Calculated properties

Q: What does r2SCAN+rVV10 give for LaGeO2(PO4) (Pc)?
A: The net spin moment is 0.00 μB per atom.

Q: What does r2SCAN+U give for CsFeO2 (Pbca)?
A: The net spin moment is 0.00 μB per atom.

Task: estimate the r2SCAN+U result for CuNi2CrO6 (P1) (remark: the magnetic order is undecided).
Answer: net spin moment 0.05 μB per atom

Task: estimate the DFT-r2SCAN result for ordered In0.8Al0.2N (I-4).
Answer: net spin moment 0.00 μB per atom

Q: What does DFT-r2SCAN give for Mn4IrCu3 (P4mm)?
A: The net spin moment is 0.00 μB per atom.

Task: estimate the DFT-r2SCAN result for Ta2CuB2 (Immm).
Answer: net spin moment 0.00 μB per atom

Q: What does DFT-r2SCAN give for ordered Zr0.75Ti0.25B2 (Fmmm)?
A: The net spin moment is 0.00 μB per atom.

Task: estimate the DFT-r2SCAN result for Mg3Ru2In5 (P21).
Answer: net spin moment 0.00 μB per atom

Task: estimate the DFT-r2SCAN result for Ga2TiO2 (P-3m1).
Answer: net spin moment 0.00 μB per atom

Q: What does DFT-r2SCAN give for CaCuZnMnSe4 (P3m1) (remark: the magnetic order is undecided)?
A: The net spin moment is 0.00 μB per atom.

Task: estimate the r2SCAN+U result for LuCuO3 (P6122).
Answer: net spin moment 0.00 μB per atom

Task: estimate the r2SCAN+rVV10 result for ordered CdTe0.2Se0.8 (Imm2).
Answer: net spin moment 0.00 μB per atom